DFT results

rhombohedral Ti$_4$WAl$_2$C$_3$ (titanium tungsten aluminum carbide) (R3m), neutral vacant W site, simulation box of 40 atoms by DFT (r2SCAN) => mean outward shift of the defect site's first shell of neighbours -0.006 Å, largest shift of a host atom 0.074 Å
trigonal intermetallic TaNbW$_2$Co$_8$ (P3m1), neutral vacant W site (next to 12 Co, 1 Nb and 3 Ta), simulation box of 36 atoms by DFT (r2SCAN) => mean outward shift of the defect site's first shell of neighbours -0.032 Å, largest shift of a host atom 0.137 Å
orthorhombic La$_2$InGe (lanthanum indium germanide) (Amm2), neutral vacant La site (next to 4 Ge and 3 In), simulation box of 28 atoms by DFT (r2SCAN) => mean outward shift of the defect site's first shell of neighbours 0.089 Å, largest shift of a host atom 0.186 Å
trigonal intermetallic Au$_3$Ag$_7$Sn (P3m1), neutral vacant Ag site (next to 8 Ag, 2 Au and 1 Sn), simulation box of 33 atoms by DFT (r2SCAN) => mean outward shift of the defect site's first shell of neighbours -0.037 Å, largest shift of a host atom 0.079 Å
triclinic ZnRb$_2$P$_2$Se$_6$ (P$\bar{1}$), neutral vacant Zn site, simulation box of 44 atoms by DFT-PBEsol => mean outward shift of the defect site's first shell of neighbours -0.042 Å, largest shift of a host atom 1.417 Å
monoclinic Li$_2$YBiTe$_4$ (lithium yttrium bismuth telluride) (P2/m), neutral vacant Y site, simulation box of 32 atoms by DFT (r2SCAN) => mean outward shift of the defect site's first shell of neighbours 0.062 Å, largest shift of a host atom 0.151 Å
orthorhombic intermetallic CaAuAl (Pnma), neutral Au antisite on the Ca site, simulation box of 24 atoms by DFT (r2SCAN) => mean outward shift of the defect site's first shell of neighbours -0.036 Å, largest shift of a host atom 0.176 Å
In5GaTe4Se2 (P3m1), neutral Se vacancy (next to 6 In), 36-atom cell by DFT (r2SCAN) => mean outward shift of the defect site's first shell of neighbours -0.388 Å, largest shift of a host atom 1.058 Å
Ba2GeO2Te2 (P21/m), neutral Ge vacancy, 28-atom cell by DFT (r2SCAN) => mean outward shift of the defect site's first shell of neighbours 0.302 Å, largest shift of a host atom 0.862 Å
monoclinic InGa$_5$AlSb$_7$ (indium gallium aluminum antimonide) (Cm), neutral vacant Sb site (site 5 of 7), simulation box of 42 atoms by DFT (r2SCAN) => mean outward shift of the defect site's first shell of neighbours -0.427 Å, largest shift of a host atom 0.624 Å
WRuCu2Al6 (Amm2), neutral W-on-Cu antisite (14-fold site), 30-atom cell by DFT (r2SCAN) => mean outward shift of the defect site's first shell of neighbours 0.034 Å, largest shift of a host atom 0.407 Å
monoclinic Sc$_5$In$_3$N$_8$ (scandium indium nitride) (P2/m), neutral vacant N site (site 2 of 4), simulation box of 32 atoms by DFT (r2SCAN) => mean outward shift of the defect site's first shell of neighbours 0.035 Å, largest shift of a host atom 0.116 Å
rhombohedral intermetallic V$_3$Mo$_2$ (R$\bar{3}$m), neutral vanadium antisite on the Mo site, simulation box of 35 atoms by DFT (r2SCAN) => mean outward shift of the defect site's first shell of neighbours -0.006 Å, largest shift of a host atom 0.028 Å
monoclinic MgZn$_7$O$_8$ (magnesium zinc oxide) (C2), neutral vacant O site (site 4 of 4), simulation box of 32 atoms by DFT (r2SCAN) => mean outward shift of the defect site's first shell of neighbours -0.161 Å, largest shift of a host atom 0.241 Å
monoclinic V$_2$W$_2$S$_7$Se (Cm), neutral vacant vanadium site (site 1 of 2), simulation box of 24 atoms by r²SCAN+D3(BJ) (remark: doubtful: the cell, or its vacuum, may be too small for this result) => mean outward shift of the defect site's first shell of neighbours 0.120 Å, largest shift of a host atom 0.640 Å
ZrTiSn2Se8 (P3m1), neutral Sn vacancy (site 2 of 2), 48-atom cell by r²SCAN+D3(BJ) => mean outward shift of the defect site's first shell of neighbours -0.085 Å, largest shift of a host atom 0.109 Å